First-principles data

Crystal  Symmetry  Theory  Energy relative to the P-4m2 structure [meV/atom]
CuPt-ordered In0.5Ga0.5P  R3m, No. 160  GFN1-xTB (tight binding)  8.32